First-principles data

Compound; System; Functional; Remark; Result
amorphous InGaZnO4 (cooled at 270 K/ps); "O atom (neighbours Ga at 2.07 Å (which has 5 O), In at 2.16 Å (6 O), In at 2.16 Å (6 O), In at 2.19 Å (4 O); 2.85 Å from the defect) at an O vacancy (charge +1; the missing O was bonded to 1 In and 2 Zn; nearest metals Zn at 1.7 Å, In at 1.9 Å, Zn at 2.3 Å, In at 3.3 Å and Zn at 3.3 Å)"; LAK on r²SCAN geometries; "a learned potential made the glass; it may ionize in a larger cell; this form is never the stable one in HSE06"; "s contribution to the local spin moment in the PAW sphere 0.007 electrons; p component of the local spin magnetization in the PAW sphere 0.047 electrons"
amorphous In-Ga-Zn oxide (In:Ga:Zn = 2:3:1); "In atom (neighbours O at 2.09, 2.14, 2.17, 2.19 and 2.21 Å; nearest metal Ga at 3.12 Å; 2.58 Å from the defect) at an O vacancy (charge +1; the missing O was bonded to 1 In and 2 Ga; nearest metals Ga at 1.9 Å, In at 2.6 Å, Ga at 2.8 Å, In at 3.2 Å and Ga at 3.5 Å)"; HSE06 on r²SCAN geometries; "a learned potential made the glass; it may ionize in a larger cell; this form is never the stable one in HSE06"; "s contribution to the local spin moment in the PAW sphere 0.012 electrons; p component of the local spin magnetization in the PAW sphere 0.007 electrons; l = 2 spin population in the atom's PAW augmentation sphere 0.003 electrons"
amorphous mixed oxide of indium, gallium and zinc in the atomic proportions 1:3:6; "In atom (neighbours O at 2.07, 2.13, 2.23, 2.25, 2.26 and 2.27 Å; nearest metal Ga at 3.06 Å; 4.51 Å from the defect) at an O vacancy (charge +1; the missing O was bonded to 1 Ga and 3 Zn; nearest metals Ga at 1.8 Å, Zn at 1.9 Å, Zn at 2.1 Å, Zn at 2.6 Å and Ga at 3.1 Å)"; HSE06 on r²SCAN geometries; "a learned potential made the glass; this form is never the stable one in HSE06"; "s contribution to the local spin moment in the PAW sphere 0.004 electrons; p component of the local spin magnetization in the PAW sphere 0.003 electrons; l = 2 spin population in the atom's PAW augmentation sphere 0.001 electrons"
amorphous In-Ga-Zn oxide (In:Ga:Zn = 1:3:2); "Ga atom (neighbours O at 1.85, 1.88, 1.89, 2.07 and 2.10 Å; nearest metal Ga at 3.08 Å; 4.73 Å from the defect) at an O vacancy (charge +1; the missing O was bonded to 1 In and 2 Ga; nearest metals Ga at 1.8 Å, Ga at 1.9 Å, In at 2.7 Å, Zn at 3.4 Å and In at 3.5 Å)"; HSE06 on r²SCAN geometries; "a learned potential made the glass; this form is never the stable one in HSE06"; "s contribution to the local spin moment in the PAW sphere 0.003 electrons; p component of the local spin magnetization in the PAW sphere 0.005 electrons; l = 2 spin population in the atom's PAW augmentation sphere 0.002 electrons"
amorphous oxide of Ga and Zn in the atomic ratio 1:2; "Ga atom (neighbours O at 1.82, 1.83, 1.87 and 1.87 Å; nearest metal Zn at 2.95 Å; 4.27 Å from the defect) at an O vacancy (charge +1; the missing O was bonded to 1 Ga and 3 Zn; nearest metals Ga at 1.7 Å, Zn at 1.8 Å, Zn at 2.6 Å, Zn at 2.6 Å and Zn at 3.5 Å)"; LAK on r²SCAN geometries; "a learned potential made the glass; this form is never the stable one in HSE06"; "s contribution to the local spin moment in the PAW sphere 0.002 electrons; p component of the local spin magnetization in the PAW sphere 0.003 electrons; l = 2 spin population in the atom's PAW augmentation sphere 0.001 electrons"